DFT results

* slab model of the orthorhombic Pca21 ZrO2 (001) surface (free-standing, 6 cation layers), bulk polarization along c, both surfaces with 2 HF adsorbed apiece per 27 Å² cell, surface polarity assigned as cleaved: r²SCAN+rVV10 (remark: not checked against measurements; the film left that phase as it relaxed, and what it became depends on the search; sensitive to the arrangement of H; the k-mesh can miss a band edge) ionization energy (IE) of the surface toward which the polarization points 6.72 eV, ionization potential (IP) of the negative polar face 6.72 eV, electron affinity of the positive polar surface 2.18 eV, E_vac − E_CBM at the negative polar face 2.18 eV, computed energy gap (counting any surface states) 4.54 eV
* slab model of the monoclinic HfO2 (-111) surface (P21/c, free-standing, 2 cation layers), H2O adsorbed on both faces, 4 per 44 Å² on each: one-shot HSE06 on r²SCAN+rVV10 orbitals and geometries (remark: this method missed its lab check; some molecules are loosely bound and turn easily; sensitive to the arrangement of H; the k-mesh can miss a band edge) IE from the bulk valence band edge (two-face mean) 6.09 eV